Crystal & Space group & Theory & Mean distance between the thallium site and the 7 closest atoms [angstrom] \\
\hline
TlGeI3 & P21/m & PBE & 3.686 \\